Crystal & Symmetry & System & Theory & Remark & Result \\
\hline
P42/nmc-phase Hf$_{0.5}$Zr$_{0.5}$O$_{2}$ whose cation sites are 6.25% Sr and whose O sites are 3.12% vacant, the vacancies compensating the dopant & - & in-plane lattice fixed to the polar phase's (111) plane at -2% biaxial strain, most stable orientation of this phase, one Hf$_{15}$Zr$_{15}$Sr$_{2}$O$_{62}$ special quasirandom structure & r2SCAN & the same calculation in r2SCAN+rVV10 missed its lab check; the tetragonal cell is distorted, and is tetragonal only on average & mean static dielectric constant at fixed strain 27.4; clamped static out-of-plane κ for a fourfold axis about 55° to the film normal 28.1; smallest principal component of the clamped static dielectric tensor 25.3; intermediate principal low-frequency dielectric constant at constant strain, ionic plus electronic 27.4; largest principal static dielectric constant at fixed strain 29.5 \\
elementary step CH$_{3}$N(C)CH$_{3}$* → CH$_{3}$N(C)CH$_{2}$* + H* at the Al/Co-terminated (110) surface of CoAl & - & - & RPBE//rev-vdW-DF2 & - & intrinsic activation energy of the surface step, from the adsorbed reactant 1.55 eV \\
dissociation of adsorbed CH$_{4}$ into adsorbed CH$_{3}$ and H on Ir(211) & - & - & harmonic transition-state theory on RPBE//rev-vdW-DF2 & - & log10 of the reverse rate coefficient in s⁻¹ per surface site at 300 °C, for unit coverages of the reacting species 5.3; log10 of the probability of reaction per surface impingement from the gas at 300 °C -5.2 \\
pristine Pt(111) & - & one impact of a neutral 6.8 eV Xe atom, incidence angle 45° from the surface normal, impact parameters 1.08 and 1.87 Å to two top-layer Pt atoms, slab at 0 K, at peak force on the projectile & PBEsol on r2SCAN geometries & not checked against measurements; one trajectory, not a mean & P.E. w.r.t. the resting slab and a non-interacting projectile 2.23 eV \\
layered hexagonal (held flat) Al0.75Sc0.25N with Ca on 2.08% of the cation sites and Zr on 2.08% of the cation sites & - & stress-free, one quasi-random Al34Sc12ZrCaN48 cell & r2SCAN+rVV10 & not checked against measurements & unit-cell parameter a 3.417 angstrom; c-axis lattice constant 4.287 angstrom \\
HCl-induced splitting of the Si–N bond in a water-solvated silicon nitride cluster (Si(OH)$_{3}$-NHSiH$_{3}$) & - & 1 M pre-complexed etchant, +3 explicit H2O, associative route & r2SCAN-D4/SMD//B3LYP-D4 & this method missed its lab check; ωB97M-V's Si-N barriers are far below those from measured etch rates & largest free energy barrier at 25 °C measured from the reactants or any preceding minimum 52.3 kJ/mol; lg(k/s⁻¹) per bond from Eyring theory at 25 °C and c(preassociated etchant) = 1 mol/L 3.6 \\
amorphous In-Ga-Zn-O (In:Ga:Zn = 1:3:2) & - & O atom (neighbours Ga at 1.90 Å (which has 3 O), Ga at 1.92 Å (5 O), Zn at 2.04 Å (4 O); 3.08 Å from the defect) at an O vacancy holding one H (charge 0; as H on metal; the missing O was bonded to 2 Ga and 1 Zn; nearest metals Ga at 1.6 Å, Ga at 1.9 Å, Zn at 2.2 Å, Ga at 3.2 Å and Ga at 3.3 Å) & r2SCAN & a learned potential made the glass; this form is never the stable one in HSE06 & s-projected atomic spin population (PAW sphere) 0.006 electrons; n$_{p}$↑ − n$_{p}$↓ within the atomic PAW sphere 0.082 electrons \\
the first transition state in the aqueous cleavage of the B-O bond of [B(OH)3-OSiH3]⁻ (a cluster model of borosilicate glass) by HF with H3O⁺ & - & 3 further explicit waters, etchant at 1 mol/L, its parts already together, dissociative path; at this point: B-O breaks & B3LYP-D4/C-PCM & - & length of the B–O bond to the leaving group 1.874 angstrom; magnitude of the unstable-mode frequency 202 cm-1 \\
Si2Cl6 adsorbed on Si-terminated CoSi2(111) precovered with 2.7 Co per nm² & - & 1.12 nm² cell & r2SCAN+rVV10//rev-vdW-DF2 & the same calculation in rev-vdW-DF2 missed its lab check on clean surfaces; may include the slab's own magnetism; it binds differently on the clean surface & E$_{ads}$ − E$_{ads}$(clean surface), positive if weaker -0.35 eV \\
LaOs$_{4}$Sb$_{12}$ & Im$\bar{3}$ & r2SCAN lattice parameters and atomic positions & PBEsol + Boltzmann transport with a constant mean free path & the same calculation in r2SCAN missed its lab check & single-band carrier concentration at 295 K from the absolute value of the mean R$_{H}$ 0.322 ×10²² cm⁻³; μ$_{H}$(295 K) per nm of mean free path 5.64 cm²/Vs \\
pristine Cu(111) & - & reaction SiH(NMe2)3 → Si(NMe2)3* + H* (SiH(NMe2)3 = tris(dimethylamino)silane), in-plane cell area 0.88 nm² & r2SCAN+rVV10 & this method missed its lab check on barriers & E$_{TS}$ − E$_{IS}$, with the adsorbed state as initial state (IS) 0.16 eV; ΔE‡ relative to the separated reactants -0.99 eV \\
aqueous cleavage of the Si-N bond of SiF3-N(SiH3)2 (a cluster model of silicon nitride) by NH2OH (by its O) & - & 1 M etchant, 3 more waters treated explicitly, associative channel & ωB97M-V/SMD//B3LYP-D4 & this method missed its lab check & electronic energy of adduct INT3 minus the sum of the electronic energies of the isolated reactants -62.0 kJ/mol; ΔE$_{elec}$ of TS4 (Si–N cleavage) vs. separated reactants -47.7 kJ/mol; electronic energy ΔE of the product complex referenced to the free reactants -111.0 kJ/mol \\
(111) face of TiN with a full O adlayer, one-third H-capped, occupying the positions of the missing next N layer & - & surface Ti atom (bonded to H and 3 O, and to 2 Cl and Mo of the adsorbate; 0.8 Å above the adsorbate-free surface's top heavy atom) beside intact adsorbed MoCl5, at a coverage of 1.08/nm² & RPBE ΔSCF on r2SCAN+rVV10 geometries & its lab check passed, but had no case like this; an idealized termination; may be in another magnetic state; a bond of the surface opens; may include a change of magnetic state & Ti 2p3/2 binding energy shift relative to the substrate peak 0.15 eV \\
the gas-phase reaction CH3C(O)OH + cyclo[CH2SiH2CH2SiH2] → CH3SiH2CH2SiH2OC(CH3)O & - & second reactant: a molecular model of a carbosilane ring of two Si; surface modeled: a low-k organosilicate & PW6B95-D3(BJ)//ωB97X-D3(BJ) & not checked against measurements & enthalpy barrier at 298 K with respect to the free reactants on the singlet potential energy surface 95.3 kJ/mol \\
the reaction SiH2* → SiH* + H* on Si-terminated Mo3Si(110) & - & - & harmonic transition-state theory on r2SCAN+rVV10//rev-vdW-DF2 & the same calculation in rev-vdW-DF2 missed its lab check on barriers & log₁₀ of the forward rate constant k$_{f}$ (s⁻¹) at 200 °C 11.1; log₁₀ of the forward rate constant k$_{f}$ (s⁻¹) at 300 °C 11.5; log₁₀ of the forward rate constant k$_{f}$ (s⁻¹) at 400 °C 11.8 \\
elementary step CH$_{3}$CH* + * → CH$_{3}$* + CH* on Al-terminated RuAl(100) & - & - & harmonic transition-state theory on RPBE//rev-vdW-DF2 & - & log₁₀ of the forward rate constant k$_{f}$ (s⁻¹) at 200 °C -4.2; log₁₀ of the forward rate constant k$_{f}$ (s⁻¹) at 300 °C -1.1; log₁₀ of the forward rate constant k$_{f}$ (s⁻¹) at 400 °C 1.0; log10 of the reverse rate coefficient in s⁻¹ per surface site at 300 °C, for unit coverages of the reacting species -2.0 \\
SiH2Cl2 adsorbed on Ni-terminated δ-Ni2Si(100) (axes b < a < c) precovered with 2.9 CH2CHCH2 per nm² & - & slab cell with a surface area of 1.05 nm² & rev-vdW-DF2 & the layer rearranges into a higher form than its reference, and a lower one may exist & shortest Si-Ni distance (adsorbate Si, surface Ni) 2.21 angstrom; shortest H-Ni distance (adsorbate H, surface Ni) 1.56 angstrom; longest intra-adsorbate Cl-Si bond length 2.11 angstrom; longest intra-adsorbate Si-H bond length 1.77 angstrom \\
Pt$_{2}$CuIn & P4/mmm & r2SCAN lattice parameters and atomic positions & r2SCAN with spin–orbit coupling + Boltzmann transport with a constant mean free path & not checked against measurements & transverse orbital magnetoresistance ratio averaged over three axes for field times mean free path of 100 T nm 1.9 %; transverse orbital magnetoresistance ratio averaged over three axes for field times mean free path of 1000 T nm 55 %; orbital magnetoresistance with field parallel to current (average of three axes, B times mean free path = 100 T nm) 0.74 %; orbital magnetoresistance with field parallel to current (average of three axes, B times mean free path = 1000 T nm) 19 % \\
polar orthorhombic (Pca21) ZrO$_{2}$ & - & (001) film, ε$_{xx}$ = ε$_{yy}$ = +3% & r2SCAN+rVV10 & - & unit-cell volume per cation site 35.39 Å^3; avg. polar displacement of anions vs. ideal fluorite lattice sites 0.243 angstrom; σ$_{in}$-plane, mean (+ tensile, − compressive) 11.0 GPa \\
amorphous SiO2 with 4.1 OH per nm² & - & reaction [C7H17NO2Si]H* + Ru(EtCp)2 → [C7H17NO2Si]Ru(EtCp)* + EtCpH (Ru(EtCp)2 = bis(ethylcyclopentadienyl)ruthenium) at a full inhibitor layer of (3-aminopropyl)triethoxysilane (bound by APTES + H* → SiC7H18NO2* + C2H6O; 1.4 per nm²), 1.45 nm² cell, gas at 10 Pa & transition-state theory on r2SCAN+rVV10 & not checked against measurements; an unconfirmed saddle; one patch of a glass that a learned potential made; the slab has a lower form; with estimated vibrations & log10 of the prefactor of the reaction from the adsorbed state in s⁻¹ at 250 °C 11.1; common logarithm of the forward reaction rate coefficient (per second, from the adsorbed state) at 250 °C -13.8 \\
a-Si$_{3}$N$_{4}$ with an areal density of 4.3 per nm² for NH$_{2}$ and 4.3 per nm² for NH & - & MoO2Cl2 adsorbed on a full inhibitor layer of butylamine (bound by BuNH2 → C4H11N*; 1.7 per nm²), less one molecule per cell,, in-plane cell area 1.16 nm² & HSE06-D3(BJ)//r2SCAN+rVV10 & not checked against measurements; one patch of a glass that a learned potential made; the slab has a lower form & adsorption energy of the intact molecule, negative when bound -1.87 eV \\
(0001)-oriented 4H-SiC with all top-layer Si atoms capped 1:1 by H & - & - & r2SCAN ΔSCF on r2SCAN+rVV10 geometries & - & Si 2p3/2 core-level binding energy of an interior atom about 4 Å below the surface (relative to vacuum, calibrated against one experimental peak) 105.63 eV; C 1s core-level binding energy of an interior atom about 4 Å below the surface (relative to vacuum, calibrated against one experimental peak) 287.96 eV \\
SiMe4 adsorbed on Si(111), with one H on each top Si atom & - & coverage 0.87 per nm², intact & RPBE-D3//r2SCAN+rVV10 & not checked against measurements & E$_{slab}$+ads − E$_{slab}$ − E$_{ads}$,free -0.29 eV \\
hydrogenated amorphous silicon carbonitride (SiCN:H) with 39% H (modelled as Si36N22C28H54) & - & reaction Si-H + H2S → Si-SH + H2 of one molecule with one Si-H bond, at one 1.5 Å bond picked for a low product, with the attacked Si bonded to 1 H, 1 N and 2 C, and the leaving H to 1 Si & r2SCAN+rVV10 & the glass is a bond-switching model & computed E$_{g}$(Γ) before the molecule arrives 3.94 eV; computed E$_{g}$ (supercell, Γ, pre-reaction complex) 3.86 eV; computed HOMO–LUMO gap of the transition-state cell at Γ 3.21 eV; computed cell bandgap at the Γ point after the reaction 4.00 eV \\
NH$_{3}$/r-SnO$_{2}$(110) (clean) & - & molecular adsorption, coverage 0.78 nm⁻² & RPA@PBEsol//r2SCAN+rVV10 & depends on the slab's thickness & E$_{slab}$+ads − E$_{slab}$ − E$_{ads}$,free -1.83 eV \\
CCl$_{3}$ + Cl channel of gas-phase CCl$_{4}$ dissociation & - & - & CCSD(T)//ωB97X-D3(BJ) & not checked against measurements & bond dissociation energy D_0 2.90 eV \\
Al3Sc & Pm-3m & (211) surface, outer planes as cut: AlSc/Al2/AlSc/Al2 at depths of 0.0/0.8/1.7/2.5 Å & rev-vdW-DF2 & not checked against measurements & electron work function 4.03 eV \\
otherwise H-covered GaN(0001) & - & reaction NH3(g) + CH3* → NH2* + CH4(g) (exchange with a surface group; the molecule's H atom bonds to the surface group's C atom, and the rest of the molecule stays on the surface) at a surface B atom next to Ga, H on three top atoms in four, a neighbouring Ga bears H, 1.05 nm² cell & RPBE//r2SCAN+rVV10 & not checked against measurements & energy of adsorption before reaction, with negative values for bound states -1.12 eV; E(separated products) − E(separated reactants) -1.05 eV; reaction energy ΔE, separated reactants → adsorbed products (before desorption) -0.90 eV; E$_{des}$ of the gaseous product -0.14 eV \\
one He atom on substrate-free graphene with a hexagonal six-vacancy cluster and N_C substitutions at its 6 rim sites & - & at the saddle point for passage through the sheet & r2SCAN+rVV10 & - & highest harmonic normal-mode frequency of the guest with all host atoms fixed 211 cm-1; 2nd highest harmonic vibrational frequency of the guest (sheet fixed) 185 cm-1; imaginary frequency along the reaction coordinate with the sheet fixed 116 cm-1 \\
Si0.5Ge0.5(100)-(2×1), with one H on each dimer atom & - & etch step (*Ge)(*GeH)(*Si)Si(OH) + H2O(g) + H2O(g) → (*Ge)(*GeH)Si(OH)2 + *SiH + H2O(g) (H2O breaking the Si-Si back bond, with a second H2O as the proton's relay), at the Si that starts bonded to O at 1.66, Si at 2.36, Ge at 2.41 and Ge at 2.47 Å, whose 2.36 Å bond breaks, 1.22 nm² cell & r2SCAN+rVV10 & this method missed its lab check on barriers; one random arrangement of the alloy & E(TS) − E(adsorbed reactants) 1.54 eV; saddle-point energy relative to the separated-reactant asymptote 0.54 eV; transition-state energy relative to the adsorbed products 1.49 eV \\
gas-phase reaction IrCp(C2Me2)(CO) → IrCp(C2Me2) + CO & - & C2Me2: 2-butyne & a collision-limit estimate on PBE0-D3(BJ) & not checked against measurements & upper limit of log10 k∞ (k∞ in s⁻¹) at 200 °C 4.6; upper limit of log10 k∞ (k∞ in s⁻¹) at 300 °C 6.9; upper limit of log10 k∞ (k∞ in s⁻¹) at 400 °C 8.5 \\
monoclinic HfO2 & P21/c & Au on Hf's site, charge +2, spin 1/2, about C1 symmetry, nucleus: Hf with 7 O at 2.01 to 2.29 Å, 2.19 Å from the atom with the most spin, mean of 2 alike & HSE06 & the isotropic part lacks core polarization & ¹⁷⁷Hf isotropic hyperfine parameter a$_{iso}$ -14.9 MHz; ¹⁷⁷Hf anisotropic hyperfine parameter b (A∥ = a + 2b) 0.77 MHz \\